Calculated properties

We ran DFT (r2SCAN) on HfSn2V5 [P-4m2, #115] and found that its density is 8.631 g/cm³, its mean distance to the nearest neighbour is 2.500 Å, its lattice constant a is 5.103 Å, its lattice constant c is 4.954 Å and its mean distance from the Hf site to its 2 nearest neighbours is 2.477 Å.
When Al7N3P2Sb2 [R3m, #160] is calculated with DFT (r2SCAN), the density is 3.717 g/cm³, the mean distance to the nearest neighbour is 2.213 Å, the lattice constant a is 3.243 Å, the lattice constant c is 78.92 Å and the mean distance from the N site to its 4 nearest neighbours is 1.945 Å.
We ran DFT (PBEsol) on TaCu5Al4 [P4/mmm] and found that its density is 7.657 g/cm³, its mean distance to the nearest neighbour is 2.552 Å, its lattice constant a is 2.872 Å, its lattice constant c is 15.95 Å and its mean distance from the Cu site to its first shell of neighbours is 2.734 Å.
We ran DFT (r2SCAN) on ordered PbSn0.5Ge0.5As2 [I-4, #82] and found that its density is 6.595 g/cm³, its mean distance to the nearest neighbour is 2.597 Å, its lattice constant a is 7.061 Å, its lattice constant c is 9.144 Å and its mean distance from the Pb site to its 4 nearest neighbours is 3.001 Å.
When MoNb2Ta4W5 [I4mm, #107] is calculated with DFT (r2SCAN), the density is 15.88 g/cm³, the mean distance to the nearest neighbour is 2.789 Å, the lattice constant a is 4.562 Å, the lattice constant c is 19.34 Å, the mean distance from Mo to its 8 nearest neighbours is 2.791 Å and the mean distance from W to its 8 nearest neighbours is 2.793 Å.
We ran DFT (r2SCAN) on CdO6Sn2Sr [R3, #146] and found that its density is 6.413 g/cm³, its mean distance to the nearest neighbour is 2.114 Å, its lattice constant a is 5.544 Å, its lattice constant c is 15.56 Å, its mean distance from Cd to its 6 nearest neighbours is 2.366 Å and its mean distance from Sr to its 6 nearest neighbours is 2.513 Å.
When CrF6InPb [P3, #143] is calculated with rVV10, the density is 5.944 g/cm³, the mean distance to the nearest neighbour is 2.082 Å and the lattice constant a is 5.809 Å.
We ran DFT (r2SCAN) on BPd3Zr [Pm-3m, #221] and found that its density is 9.302 g/cm³, its mean distance to the nearest neighbour is 2.285 Å, its lattice constant a is 4.221 Å and its mean distance from the Pd site to its 2 nearest neighbours is 2.111 Å.
We ran DFT (r2SCAN) on GaAl3AsBi3 [P3m1] and found that its density is 5.930 g/cm³, its mean distance to the nearest neighbour is 2.642 Å, its lattice constant a is 4.372 Å, its lattice constant c is 14.42 Å and its mean distance from the Bi site to its 4 nearest neighbours is 2.722 Å.
When Ti6PtSn [Pm-3] is calculated with DFT (r2SCAN), the density is 7.443 g/cm³, the mean distance to the nearest neighbour is 2.556 Å, the lattice constant a is 5.118 Å and the mean distance from the Sn site to its 12 nearest neighbours is 2.885 Å.
We ran DFT (r2SCAN) on BaSnSeO6 [P312] and found that its density is 5.332 g/cm³, its mean distance to the nearest neighbour is 1.941 Å, its lattice constant a is 5.187 Å, its lattice constant c is 5.760 Å and its mean distance from the Ba site to its 6 nearest neighbours is 2.691 Å.
We ran DFT (r2SCAN) on Mg3HgS4 [P-43m] (-0.75% uniaxial strain along [001]) and found that its density is 3.571 g/cm³, its mean distance to the nearest neighbour is 2.461 Å, its shortest distance from Mg to its first shell of neighbours is 2.446 Å, its longest distance from Mg to its first shell of neighbours is 2.446 Å and its mean transverse strain is 0.312 %.